Calculated properties

| compound | system | theory | remark | result |
|---|---|---|---|---|
| HCOOH adsorbed on OH-terminated amorphous Al2O3 (7.2 OH nm⁻²) | coverage 0.90 × 10¹⁴ cm⁻², molecular state | r2SCAN+rVV10 | one small patch, and a learned potential made the glass; the surface is metastable, as it has a lower form; at best metastable, as a reacted form is lower in r2SCAN+rVV10 | shortest O-Al bond length between adsorbate and surface 1.97 angstrom; shortest O-H···O hydrogen bond length, from the adsorbate's H to the acceptor 1.51 angstrom; largest Δr(O–H) upon adsorption 0.066 angstrom; largest Δr(C–O) upon adsorption -0.056 angstrom; largest Δr(C–H) upon adsorption -0.005 angstrom |
| Al(CH3CH(CH2)CH3)2(acac) adsorbed on Al-terminated θ-CuAl2(001) | acac: acetylacetonate | rev-vdW-DF2 | - | minimum adsorbate–surface O–Al distance 1.89 angstrom; minimum adsorbate–surface C–Al distance 2.15 angstrom; length of the longest Al-C bond within the adsorbed species 2.00 angstrom; length of the longest C-C bond within the adsorbed species 1.55 angstrom; length of the longest Al-O bond within the adsorbed species 1.92 angstrom; length of the longest C-O bond within the adsorbed species 1.50 angstrom |
| O2 on an initially clean (110) surface of NiAl | coverage 1.08 per nm², reacted: split into 2 × O (on Al and Ni), 1 O-O bond opened | vdW-DF2 | - | shortest O-Al bond length between adsorbate and surface 1.81 angstrom |
| Hacac adsorbed on Al/Sc-terminated Al3Sc(111) | Hacac: acetylacetone (enol) | rev-vdW-DF2 | - | minimum adsorbate–surface O–Al distance 1.88 angstrom; minimum adsorbate–surface O–Sc distance 2.17 angstrom; minimum adsorbate–surface C–Al distance 2.14 angstrom; length of the longest C-C bond within the adsorbed species 1.52 angstrom; length of the longest C-O bond within the adsorbed species 1.51 angstrom |
| Hacac adsorbed on Al-terminated RuAl(100) | Hacac: acetylacetone (enol) | rev-vdW-DF2 | some starts fell apart, so it may be short-lived | minimum adsorbate–surface O–Al distance 1.87 angstrom; minimum adsorbate–surface C–Al distance 2.11 angstrom; length of the longest C-C bond within the adsorbed species 1.52 angstrom; length of the longest C-O bond within the adsorbed species 1.53 angstrom |
| H2O adsorbed on bare Al(111) | coverage 0.91 per nm², intact | rev-vdW-DF2 | - | shortest O-Al bond length between adsorbate and surface 2.12 angstrom |
| CH3O/γ-TiAl(110) (Al-terminated) | - | rev-vdW-DF2 | - | minimum adsorbate–surface O–Al distance 1.89 angstrom; intra-adsorbate C–H bond length 1.10 angstrom; intra-adsorbate C–O bond length 1.45 angstrom |
| O2 adsorbed on RhAl(110) exposing both Al and Rh atoms | - | rev-vdW-DF2 | some starts fell apart, so it may be short-lived | minimum adsorbate–surface O–Al distance 1.98 angstrom; minimum adsorbate–surface O–Rh distance 2.17 angstrom; intramolecular O–O bond length of the adsorbed species 1.57 angstrom |